Computed values

Q: What does r2SCAN+rVV10 give for the Pb3SnTe4 (310) surface (P4/mmm, #123)?
A: The E_surf is 0.39 J m-2.

Task: estimate the r2SCAN+rVV10 result for the TlSe-type TlInTe2 (110) surface.
Answer: E_surf 0.31 J m-2

Q: What does DFT (r2SCAN) give for the (023) surface of Zr3SiC (Cmcm)?
A: The E_surf is 2.15 J m-2.

Q: What does DFT (r2SCAN) give for the Mn3Fe (212) surface (P4/mmm, #123)?
A: The E_surf is 2.08 J m-2.

Task: estimate the DFT (r2SCAN) result for the Mg2Ni2Ga (111) surface (C2/c, #15) (without spin polarization).
Answer: E_surf 1.33 J m-2

Q: What does DFT (r2SCAN) give for the Hf3SnO8 (112) surface (P-1, #2)?
A: The E_surf is 1.37 J m-2.

Q: What does DFT (r2SCAN) give for the Y5Au2 (110) surface (C2/c, #15)?
A: The E_surf is 1.23 J m-2.

Q: What does DFT (r2SCAN) give for the V4Si2C (121) surface (Pbam, #55)?
A: The E_surf is 2.75 J m-2.

Q: What does r2SCAN+rVV10 give for the BiSe2 (31-2) surface (C2/m, #12)?
A: The E_surf is 0.45 J m-2.

Task: estimate the r2SCAN+rVV10 result for the BaSrMgP2 (011) surface (Cmc2_1, #36).
Answer: E_surf 0.86 J m-2

Q: What does DFT (r2SCAN) give for the Sr5W3O14 (011) surface (Aea2, #41)?
A: The E_surf is 1.02 J m-2.

Q: What does DFT (r2SCAN) give for the CaAu2 (011) surface (Imma, #74)?
A: The E_surf is 0.73 J m-2.

Q: What does DFT (r2SCAN) give for the Li2EuSiSe4 (101) surface (I-42m, #121)?
A: The E_surf is 0.51 J m-2.

Task: estimate the DFT (r2SCAN) result for the SbO2F (100) surface (Cc, #9) (remark: may be polar).
Answer: E_surf 0.88 J m-2

Q: What does r2SCAN+rVV10 give for the CuIn3Sb2Te2 (001) surface (P-4m2, #115) (remark: may be polar)?
A: The E_surf is 0.83 J m-2.

Task: estimate the r2SCAN+rVV10 result for the LiBaSb (10-12) surface (P6_3/mmc, #194).
Answer: E_surf 0.68 J m-2

Q: What does DFT (r2SCAN) give for the (211) surface of Nb6AlSn (Pm-3)?
A: The E_surf is 2.03 J m-2.

Q: What does DFT (r2SCAN) give for the (0001) surface of Cs2Sr(CO3)2 (R-3m)?
A: The E_surf is 0.10 J m-2.

Task: estimate the DFT (r2SCAN) result for the (10-10) surface of Hf3Co2In3 (P-62m).
Answer: E_surf 1.54 J m-2

Task: estimate the DFT (r2SCAN) result for the CoBe4 (100) surface (I4/m, #87) (without spin polarization).
Answer: E_surf 2.46 J m-2

Q: What does DFT (r2SCAN) give for the (100) surface of Ca2SiSe4 (Pnma)?
A: The E_surf is 0.48 J m-2.

Task: estimate the DFT (r2SCAN) result for the Cu2CdSiSe2S2 (230) surface (Pmn2_1, #31).
Answer: E_surf 0.36 J m-2

Task: estimate the DFT (r2SCAN) result for the (10-11) surface of Sc2Fe3Si (P63/mmc).
Answer: E_surf 2.10 J m-2

Q: What does DFT (r2SCAN) give for the (001) surface of La2TcFeSi2 (P-4m2)?
A: The E_surf is 0.45 J m-2.

Task: estimate the DFT (r2SCAN) result for the (021) surface of Al5O6(BO3) (Cmc21) (remark: may be polar).
Answer: E_surf 1.44 J m-2

Task: estimate the r2SCAN+rVV10 result for the (101) surface of Cd2SnSe4 (I-4) (remark: may be polar).
Answer: E_surf 0.69 J m-2

Q: What does DFT (r2SCAN) give for the HoBiS3 (11-26) surface (R3c, #161)?
A: The E_surf is 0.58 J m-2.

Q: What does DFT (r2SCAN) give for the cubic TiAl3 (221) surface?
A: The E_surf is 1.40 J m-2.

Task: estimate the r2SCAN+rVV10 result for the V5Ru2Os (213) surface (I4/mmm, #139).
Answer: E_surf 3.66 J m-2

Task: estimate the DFT (r2SCAN) result for the Nb2CuAl3 (210) surface (P4_332, #212).
Answer: E_surf 2.41 J m-2

Task: estimate the DFT-PBEsol result for the (201) surface of Sr2Nb5O9 (P4/mmm).
Answer: E_surf 1.43 J m-2

Task: estimate the DFT (r2SCAN) result for the (10-17) surface of Mg3MnNi8 (R3m).
Answer: E_surf 1.90 J m-2